DFT results

We ran r²SCAN+rVV10 on a neutral In vacancy (site 3 of 4) in In2TeSe (P3m1) (32-atom cell, from the pure elements) (remark: doubtful: it includes the strain energy of another functional's geometry) and found that its formation energy is 2.30 eV.
When a neutral selenium antisite on the zinc site (Se_{Zn}) (site 4 of 5) in Hg3Zn5S3Se5 (P3m1, #156) (48 atoms per supercell, pure elements as reference) is calculated with PET-OMat-S (machine-learned potential), the formation energy is 2.77 eV.
When a neutral niobium antisite on the molybdenum site (Nb_{Mo}) (site 1 of 5) in Nb3Mo5CN7 (Pm, #6) (32 atoms per supercell, pure elements as reference) is calculated with DFT-PBEsol, the formation energy is -1.28 eV.
When the neutral sulfur self-interstitial (S_{i}) in Ba3OS2 (P-3m1, #164) (24 atoms per supercell, pure elements as reference) is calculated with AM05, the formation energy is 0.22 eV.
When a neutral boron vacancy (V_{B}) in Hf2BTe (R-3m, #166) (28 atoms per supercell, pure elements as reference) is calculated with DFT-HSE06 (remark: doubtful: it includes the strain energy of another functional's geometry), the formation energy is 2.53 eV.
When a neutral Zn vacancy in Ta2MoZn (P4/mmm) (32-atom cell, from the pure elements) is calculated with PET-MAD-S 1.6 (machine-learned potential), the formation energy is 2.23 eV.
We ran DFT-r2SCAN on a neutral Sb vacancy in Au2GeSb (R-3m) (28-atom cell, from the pure elements) (remark: doubtful: the cell's symmetry or starting geometry may have kept it from a lower structure) and found that its formation energy is 1.25 eV.
When a neutral scandium antisite on the silver site (Sc_{Ag}) in La2ScAg (P4mm, #99) (32 atoms per supercell, pure elements as reference) is calculated with DFT-PBEsol, the formation energy is 0.92 eV.
When a neutral Cu vacancy in AgCu6 (R-3) (28-atom cell, Cu-rich) is calculated with DFT-PBEsol, the formation energy is 1.16 eV.
We ran BEEF-vdW on a neutral cobalt vacancy (V_{Co}) in cubic Laves phase ScCo2 (Sc-rich limit, 24-atom supercell) and found that its formation energy is 1.42 eV.
We ran PBEsol+D3(BJ) on the neutral beryllium self-interstitial (Be_{i}) in BeO (P63/m, #176) (Be-rich limit, 36-atom supercell) (remark: doubtful: it includes the strain energy of another functional's geometry) and found that its formation energy is 2.28 eV.
We ran optB88-vdW on a neutral germanium vacancy (V_{Ge}) (site 1 of 3) in Sr2MgPd3Ge4 (P-4m2, #115) (30 atoms per supercell, pure elements as reference) (remark: doubtful: it includes the strain energy of another functional's geometry) and found that its formation energy is 0.70 eV.
When a neutral nitrogen antisite on the carbon site (N_{C}) in Al4CN2O (I-42m, #121) (40 atoms per supercell, pure elements as reference) is calculated with DFT-r2SCAN, the formation energy is -1.33 eV.
When a neutral Al vacancy in PdCuAl2 (P4/mmm) (32-atom cell, from the pure elements) is calculated with MACE-MPA-0 (machine-learned potential), the formation energy is 1.01 eV.
When a neutral sulfur vacancy (V_{S}) (site 2 of 4) in Cd3Zn3S4Te2 (P3m1, #156) (36 atoms per supercell, pure elements as reference) is calculated with DFT-r2SCAN, the formation energy is 3.38 eV.
We ran DFT-HSE06 on a neutral selenium antisite on the tellurium site (Se_{Te}) (next to 4 Cd) in Cd5HgSe4Te2 (Cm, #8) (36 atoms per supercell, pure elements as reference) and found that its formation energy is -0.40 eV.